DFT results

Formula; Case; Method; Remark; log10 of the upper-bound rate coefficient in s⁻¹ (300 °C, 100 Pa N₂ buffer gas)
gas-phase reaction Al(N(CH3)2)I2 → Al(N(CH3)2)I + I; -; a collision-limit estimate on PBE0-D3(BJ) with Lindemann falloff; not checked against measurements; -13.2
the gas-phase reaction CH3CH(CH3)NCHCHO → CH3CHNCHCHO + CH3; -; a collision-limit estimate on PBE0-D3(BJ) with Lindemann falloff; not checked against measurements; -5.7
the gas-phase reaction PtF6 → PtF5 + F; -; a collision-limit estimate on r2SCAN-D4//PBE0-D3(BJ) with Lindemann falloff; "not checked against measurements; spin-orbit coupling is treated only roughly"; -6.4
gas-phase reaction CH3NCNCH3 → CH3NCN + CH3; -; a collision-limit estimate on ωB97M(2)//PBE0-D3(BJ) with Lindemann falloff; not checked against measurements; -8.5
gas-phase reaction SiH3OCH(CH3)2 → SiH2OCH(CH3)2 + H; -; a collision-limit estimate on PBE0-D3(BJ) with Lindemann falloff; not checked against measurements; -16.4
the gas-phase reaction Sc(Me-amd)3 → Sc(CH3NC(CH3)NCH2)(Me-amd)2 + H; Me-amd: N,N'-dimethylacetamidinate; a collision-limit estimate on ωB97M-V//PBE0-D3(BJ) with Lindemann falloff; not checked against measurements; -16.3
gas-phase reaction AlH2(CH3CH(CH3)O) → AlH2 + CH3CH(CH3)O; -; a collision-limit estimate on ωB97M(2)//PBE0-D3(BJ) with Lindemann falloff; not checked against measurements; -26.3
gas-phase reaction AlH2(MeCp) → AlH2 + MeCp; -; a collision-limit estimate on ωB97M(2)//PBE0-D3(BJ) with Lindemann falloff; not checked against measurements; -11.9
gas-phase reaction PhEt → cyclo[C(CHCH3)CHCHCHCHCH] + H; PhEt: ethylbenzene; a collision-limit estimate on PBE0-D3(BJ) with Lindemann falloff; not checked against measurements; -14.6
gas-phase reaction cyclo[C(CHCH3)CHCHCHCH] → cyclo[C(CHCH2)CHCHCHCH] + H; -; a collision-limit estimate on PBE0-D3(BJ) with Lindemann falloff; not checked against measurements; -12.5
gas-phase reaction CH2NH → CHNH + H; -; a collision-limit estimate on CCSD(T)//PBE0-D3(BJ) with Lindemann falloff; not checked against measurements; -23.4
gas-phase reaction CH2C(OH)CHCO → CH2C(CH)OH + CO; -; a collision-limit estimate on PBE0-D3(BJ) with Lindemann falloff; "not checked against measurements; a species has a lower, rearranged form; the products need a change of spin"; -9.3
gas-phase reaction Br2 → 2 Br; -; a collision-limit estimate on CCSD(T)//PBE0-D3(BJ) with Lindemann falloff; not checked against measurements; -9.2
gas-phase reaction Al(Me-amd)(CH3)2 → Al(Me-amd)(CH3) + CH3; Me-amd: N,N'-dimethylacetamidinate; a collision-limit estimate on PBE0-D3(BJ) with Lindemann falloff; not checked against measurements; -12.7
gas-phase reaction CH3C(CH2)NCH2 → CH2CNCH2 + CH3; -; a collision-limit estimate on CCSD(T)//PBE0-D3(BJ) with Lindemann falloff; not checked against measurements; -14.9
gas-phase reaction Al(iPr-amd)I2 → AlHI2 + CH3CH(CH3)NC(CH3)NC(CH3)CH3; iPr-amd: N,N'-diisopropylacetamidinate; transition-state theory on ωB97M(2)//PBE0-D3(BJ) with Lindemann falloff; "the same calculation in ωB97M-V missed its lab check on main-group rates; the saddle lies below the separated products; a bond opens before this saddle, over an unknown barrier"; -8.0
gas-phase reaction Al(Me-amd)(CH3)2 → Al(CH3)2 + Me-amd; Me-amd: N,N'-dimethylacetamidinate; a collision-limit estimate on PBE0-D3(BJ) with Lindemann falloff; not checked against measurements; -24.0
gas-phase reaction WCl4 → WCl3 + Cl; -; a collision-limit estimate on CCSD(T)//PBE0-D3(BJ) with Lindemann falloff; not checked against measurements; -16.2
gas-phase reaction Ni(PF3)4 → Ni(PF3)3 + PF3; -; a collision-limit estimate on ωB97M-V//PBE0-D3(BJ) with Lindemann falloff; not checked against measurements; 6.4
the gas-phase reaction Al(N(CH3)2)2(acac) → Al(N(CH3)2)(acac) + N(CH3)2; acac: acetylacetonate; a collision-limit estimate on ωB97M-V//PBE0-D3(BJ) with Lindemann falloff; not checked against measurements; -13.6
gas-phase reaction Al(C2H5)2F → Al(C2H5)2 + F; -; a collision-limit estimate on ωB97M-V//PBE0-D3(BJ) with Lindemann falloff; not checked against measurements; -44.5
gas-phase reaction CH3NNH → CH3 + NHN; -; a collision-limit estimate on ωB97M(2)//PBE0-D3(BJ) with Lindemann falloff; not checked against measurements; -5.7
the gas-phase reaction MoOF3 → MoF3 + O; -; a collision-limit estimate on ωB97M(2)//PBE0-D3(BJ) with Lindemann falloff; not checked against measurements; -38.3
gas-phase reaction Al(N(CH3)2)2(acac) → Al(N(CH3)2)2 + acac; acac: acetylacetonate; a collision-limit estimate on ωB97M(2)//PBE0-D3(BJ) with Lindemann falloff; not checked against measurements; -29.7
gas-phase reaction MeCpH → cyclo[C(CH2)CH2CHCHCH] + H; MeCpH: 1-methylcyclopentadiene; a collision-limit estimate on PBE0-D3(BJ) with Lindemann falloff; not checked against measurements; -13.0
gas-phase reaction MoO2Br2 → MoO2Br + Br; -; a collision-limit estimate on PBE0-D3(BJ) with Lindemann falloff; not checked against measurements; -16.1
gas-phase reaction cyclo[CH2CH2CH2CH2CH2CH2CHCH] → cyclo[CH2CH2CH2CHCH2CH2CHCH] + H; -; a collision-limit estimate on CCSD(T)//PBE0-D3(BJ) with Lindemann falloff; not checked against measurements; -18.0
gas-phase reaction NbCl5 → NbCl4 + Cl; -; a collision-limit estimate on ωB97M-V//PBE0-D3(BJ) with Lindemann falloff; not checked against measurements; -7.1
gas-phase reaction CoF2 → CoF + F; -; a collision-limit estimate on PBE0-D3(BJ) with Lindemann falloff; not checked against measurements; -35.9
gas-phase reaction CH3CH(CH3)NH2 → CH3CHNH2 + CH3; -; a collision-limit estimate on PBE0-D3(BJ) with Lindemann falloff; not checked against measurements; -10.6
gas-phase reaction CH3CHCHN(CH3)CH3 → CH3N(CH3)CHCHCH2 + H; -; a collision-limit estimate on PBE0-D3(BJ) with Lindemann falloff; not checked against measurements; -13.7
gas-phase reaction Mo((CH3)3CN)2(N(CH3)2)2 → Mo((CH3)3CN)2(N(CH3)2) + N(CH3)2; -; a collision-limit estimate on PBE0-D3(BJ) with Lindemann falloff; not checked against measurements; -7.2